Calculated properties

r2SCAN gives ScTi₂Mn [P4/mmm] a density ρ of 4.38 g cm⁻³, an energy relative to competing phases of 14 meV per atom, an energy of cohesion of 4.20 eV/atom and a DOS at EF of 0.38 per eV per atom.